DFT results

When the substitutional-interstitial Mn-N pair (Mn on the Mo site) in Mo [Im-3m] (108-atom host supercell) is calculated with RPBE on rescaled r²SCAN geometries (remark: not checked against measurements; the functionals find different magnetic states; the interaction reaches far, so further shells and periodic images may matter; only an order of magnitude, with no vibrational entropy), the log10 of the equilibrium pairing constant (the pairs' concentration over the product of the lone atoms', all per host atom, in dilute solution at 100 °C) is 10.8 and the log10 of the equilibrium pairing constant (the pairs' concentration over the product of the lone atoms', all per host atom, in dilute solution at 400 °C) is 6.1.

When the C-O pair (C off-centre on a vacant Ni site and O off-centre on a vacant Ni site) in NiSi [Pnma] (MnP type structure, 96-site supercell) is calculated with PBEsol on rescaled r²SCAN geometries (remark: not checked against measurements; may include binding to the vacancies beside the guests; the two sharing one site, which wasn't tried, may be lower; the interaction reaches far, so further shells and periodic images may matter; only an order of magnitude, with no vibrational entropy), the log10 of the equilibrium pairing constant (the pairs' concentration over the product of the lone atoms', all per host atom, in dilute solution at 100 °C) is 17.4 and the log10 of the equilibrium pairing constant (the pairs' concentration over the product of the lone atoms', all per host atom, in dilute solution at 400 °C) is 9.8.